Calculated properties

CdHg4SeTe4 (space group Imm2) by PBEsol => energy of formation -0.2 eV per atom
NiCr5Te8 (space group P2/m) by PET-OMat-S (machine-learned potential) => energy of formation -0.2 eV per atom
Bi2AsTe (space group R-3m) by optB86b-vdW (remark: doubtful: it includes the strain energy of another functional's geometry) => energy of formation 0.0 eV per atom
GaYSc6N8 (space group C2) by LDA (remark: doubtful: it includes the strain energy of another functional's geometry) => energy of formation -2.0 eV per atom
AlInAsSb (space group P4/mmm) by OFR2 => energy of formation 0.0 eV per atom
TlHg2CuSe4 (space group Cm) by r2SCAN => energy of formation -0.2 eV per atom
spinel Y2CdS4 (space group Fd-3m) by PBEsol => energy of formation -1.7 eV per atom
AlY3N (space group Pm-3m) by HSE06 (remark: doubtful: it includes the strain energy of another functional's geometry) => energy of formation -1.1 eV per atom
KAlBiH (space group P3m1) by RPA@r²SCAN => energy of formation -0.4 eV per atom
ordered SnS0.5Se1.5 (space group C2/m), C2/m order with 39% unlike pairs by r²SCAN+D3(BJ)-ATM => energy of formation -0.4 eV per atom
ScHfGa4 (space group F-43m) by AM05 => energy of formation -0.5 eV per atom
LaNa2SbTe3S (space group Pm) by HSE06 => energy of formation -1.1 eV per atom